A complex of P on the Si site and Mg on the Si site in β-Si3N4 (charge 0, spin 1/2, about C1 symmetry, nucleus: N with 3 Si at 1.74 to 1.77 Å, 2.81 Å from the atom with the most spin) was studied in r²SCAN on HSE06 geometries (remark: in a test radical the isotropic part was over 25% off the all-electron value), where its isotropic part of the nitrogen-14 hyperfine tensor equals 9.61 MHz and its ¹⁴N dipolar HFCC A_dip (A∥ = A_iso + 2A_dip) equals 6.60 MHz.

Within DD-PBE0 on HSE06 geometries, Mo on Ga's site in wurtzite GaN (P63mc) (charge +1, spin 1, about C3v symmetry, nucleus: N with 1 Mo at 1.97 Å and 3 Ga at 1.98 to 1.99 Å, 1.97 Å from the atom with the most spin, mean of 3 alike) is found to have an isotropic part of the nitrogen-14 hyperfine tensor of -2.54 MHz, a ¹⁴N dipolar HFCC A_dip (A∥ = A_iso + 2A_dip) of -0.82 MHz, a ¹⁴N quadrupole coupling constant e²qQ/h of -0.49 MHz and a N↑ − N↓ in the atom's Voronoi cell of 0.057 electrons.

A complex of Si on the B site and Si on the B site in h-BN (at the measured lattice, charge +1, spin 1/2, about C1 symmetry, nucleus: N with 3 B at 1.45 Å, 3.07 Å from the atom with the most spin) was studied in DD-PBE0 on HSE06 geometries, where its isotropic part of the nitrogen-14 hyperfine tensor equals 12.9 MHz, its ¹⁴N dipolar HFCC A_dip (A∥ = A_iso + 2A_dip) equals 3.12 MHz, its ¹⁴N quadrupole coupling constant e²qQ/h equals -0.05 MHz and its N↑ − N↓ in the atom's Voronoi cell equals 0.070 electrons.

Within PBEsol on HSE06 geometries, a complex of an O antisite on the N site and a N antisite on the O site in sinoite (Si2N2O) (charge +1, spin 1/2, about C1 symmetry, nucleus: N with 3 Si at 1.70 to 1.74 Å, 2.68 Å from the atom with the most spin) is found to have an isotropic part of the nitrogen-14 hyperfine tensor of 6.98 MHz, a ¹⁴N dipolar HFCC A_dip (A∥ = A_iso + 2A_dip) of 4.10 MHz, a ¹⁴N quadrupole coupling constant e²qQ/h of -1.71 MHz and a N↑ − N↓ in the atom's Voronoi cell of 0.077 electrons.

A complex of Ca on the Al site and Ca on the Al site in wurtzite AlN (P6_3mc) (charge +1, spin 3/2, about C1 symmetry, nucleus: N with 3 Al at 1.90 to 1.94 Å and 1 Ca at 2.22 Å, 3.82 Å from the atom with the most spin) was studied in DFT-HSE06 (remark: the ground state is unsure), where its isotropic part of the nitrogen-14 hyperfine tensor equals 7.69 MHz, its ¹⁴N dipolar HFCC A_dip (A∥ = A_iso + 2A_dip) equals 11.9 MHz, its ¹⁴N quadrupole coupling constant e²qQ/h equals 5.20 MHz, its asymmetry of the EFG tensor equals 0.02, its N↑ − N↓ in the atom's Voronoi cell equals 0.755 electrons and its s-orbital spin population in the atom's PAW sphere equals 0.018 electrons.